{"formula": "CO* → C* + O* on CO-precovered Ir(111) (3.9 CO/nm²)", "case": "supercell area of 1.03 nm²", "xc": "rev-vdW-DF2", "remark": "not checked against measurements", "reaction energy (each species adsorbed separately) [eV]": 1.18}